* Au₂SnBi₂ (#2), point defect Hg_Au (7-fold site), 1 in 12: LDA (remark: doubtful: it includes the strain energy of another functional's geometry) substitution energy -0.26 eV
* Cd₄HgSeTe₄ (#8), point defect Ga_Cd (site 4 of 4), 1 in 12: HSE (remark: doubtful: it includes the strain energy of another functional's geometry) substitution energy 1.18 eV
* Ti2Pt2NiCuAl2 (P-4m2), Ga substituting for Ni, 1 in 4: MACE-MPA-0 (machine-learned potential) substitution energy 0.82 eV
* K₂NbSnO₆ (#225), point defect Bi_Nb, 1 in 4: OFR2 (remark: doubtful: it includes the strain energy of another functional's geometry) substitution energy 7.95 eV
* Li2YScSe4 (P2/m), Pb substituting for Sc, 1 in 4: r2SCAN+rVV10 substitution energy 4.57 eV
* Ag3AsO4 (R3c), S substituting for O (1-fold site), 1 in 16: LDA (remark: doubtful: it includes the strain energy of another functional's geometry) substitution energy 1.22 eV
* Fe₅CoPt₄ (#47), point defect Ni_Co, 1 in 4: GGA-PBEsol substitution energy -0.27 eV
* RuPt₁₂Pd₃ (#123), point defect Au_Pt (site 4 of 5), 1 in 24: WC (remark: doubtful: it includes the strain energy of another functional's geometry) substitution energy 0.51 eV